low-density amorphous InGaZnO4 (4.75 g/cm³), O atom (bonded to 1 In and 2 Ga; 3.58 Å from the defect) at an O vacancy (charge +2; the missing O was bonded to 1 In and 2 Zn; nearest metals In at 2.3 Å, Zn at 2.5 Å, Zn at 2.8 Å, Ga at 3.2 Å and Ga at 3.4 Å)
functional: DFT (r2SCAN)
remark: such values missed their lab check; a learned potential made the glass
C_Q(¹⁷O): 4.34 MHz
η_Q: 0.84

ZrO2, tetragonal, S.G. P42/nmc, cation sites 3.12% Ga and 3.12% Ta, σ = 0, single SQS configuration, Zr30GaTaO64
functional: r2SCAN+rVV10
remark: this method missed its lab check; linear only in small fields
mean static dielectric constant at fixed strain: 53.0
smallest principal value of ε_r^S (static): 18.5
intermediate principal clamped static permittivity ε^S: 68.3
largest principal static ε_r at constant strain: 72.3